Calculated properties

With rev-vdW-DF2, we obtain for an ordered monolayer of the alkyne C20H38 (R-C≡CH → RCC* + ½ H2, R = octadecyl) on bare Mo(110) (remark: this kind of calculation missed its lab check) a packing density with the lowest energy per molecule (out of 3.58, 4.09 and 4.77) of 3.58 molecules/nm².
With PBEsol + Landauer transport, we obtain for interstitial O at the Σ9(221)[1-10] STGB in CsCl-type RuAl (boundary loaded with 1.25 solute atoms per nm²) (remark: the same calculation in r2SCAN missed its lab check on pure metals' clean boundaries; may not be converged) a specific resistance added to the clean boundary's of 0.135 fΩ m², a specific resistance of 0.954 fΩ m², a mean electron reflection probability of 56.8 % and a Landauer conductance per area of 0.5951 ×10¹⁵ S/m².
Calculations on the reaction [C4H7O]* + HfCl4 → Cl* + [C4H7O]HfCl3* at a full inhibitor layer of butanal (bound by butanal → C4H7O* + ½ H2; 6.1 per nm²), less one molecule per cell, on pristine Co(0001) (lateral cell area: 1.47 nm²) with rev-vdW-DF2//r2SCAN+rVV10 (remark: not checked against measurements; the reference layer relaxed to a lower form; the top may be a constrained point on the way into the layer) yield a transition-state energy (relative to the separated reactants) of 0.66 eV.
With HISS, we obtain for interstitial F in amorphous In-Zn oxide (In:Zn = 2:1) (at a site where it rests at charge -1 as a fluoride ion, with F bonded to In at 2.13 Å, Zn at 2.25 Å, Zn at 2.30 Å, Fermi level at the conduction band minimum, against ½F2) (remark: a learned potential made the glass; not checked against measurements; one site in one model) a formation energy (charge -1) of -3.57 eV.
Calculations on the gas-phase dissociative ionization e⁻ + SiMe3(tBu) → SiMe3⁺ + tBu + 2 e⁻ with r2SCAN-D4//ωB97X-D3(BJ) (remark: not checked against measurements) yield a thermochemical threshold energy at 0 K of 9.39 eV.
Calculations on the gas-phase reaction Ge(NMe2)(OH)3 → Ge(OH)3 + NMe2 with a collision-limit estimate on CCSD(T)//PBE0-D3(BJ) (remark: not checked against measurements) yield a log10 of an upper bound on the high-pressure rate constant in s⁻¹ (200 °C) of -16.8, a log10 of an upper bound on the high-pressure rate constant in s⁻¹ (300 °C) of -10.5 and a log10 of an upper bound on the high-pressure rate constant in s⁻¹ (400 °C) of -6.0.
Calculations on H interstitial defect in amorphous In2O3 with DD-PBE0 (remark: a learned potential made the glass; not checked against measurements; in r2SCAN it would probably ionise first at some sites; a larger cell would probably lower r2SCAN's barrier at some sites) yield a standard deviation over sites of the lowest single-hop barrier (charge -1, H moves among the metals) of 0.46 eV.
Calculations on an O atom (bonded to 3 In and 1 Zn; 2.23 Å from the defect) at an O vacancy (charge +2; the missing O was bonded to 2 In and 2 Zn; nearest metals Zn at 2.2 Å, In at 2.3 Å, In at 2.4 Å, Zn at 2.5 Å and Zn at 3.4 Å) in glassy InGaZnO4 with LAK on r2SCAN geometries (remark: such values missed their lab check; a learned potential made the glass) yield a quadrupole coupling C_Q of ¹⁷O of 3.36 MHz.
With PBEsol on r2SCAN geometries, we obtain for one impact of a neutral 6.8 eV Xe atom on bare Pt(111) (incident at 45° from the normal, on a line that passes 0.89 Å from Pt at the top and 1.11 Å from Pt at the top, slab at 0 K, at the moment of the greatest force on the projectile) (remark: not checked against measurements; one trajectory, not a mean) a potential energy (relative to the slab at rest and the projectile far away) of 2.83 eV.
Calculations on paired Al and Ta vacancies in Al3Ta (tantalum trialuminide) (No. 139) (D0₂₂ phase) with r2SCAN meta-GGA (remark: not checked against measurements; a lower path may exist) yield a migration volume (along c) of 3.5 Å³, a Vineyard attempt frequency (along c) of 160 THz and a magnitude of the saddle's imaginary frequency (along c) of 2.1 THz.
Calculations on CHCHCHCC(a) → CHCHCH(a) + C2(a), NiSi(111), Ni/Si termination with rev-vdW-DF2 (remark: this method missed its lab check) yield an activation barrier from the adsorbed reactant of 1.52 eV.
With HSE06 hybrid DFT, we obtain for carbon vacancies in 4H-silicon carbide (No. 186) (4H polytype, +2 charge state at the carbon h site) (remark: from a small supercell, whose images affect the defect strongly; a lower structure may have been missed; this charge state may not be the stable one) a distance from the vacant site to Si (the 3 nearest Si) of 1.99 Å and a distance from the vacant site to Si (the 4th nearest Si) of 2.04 Å.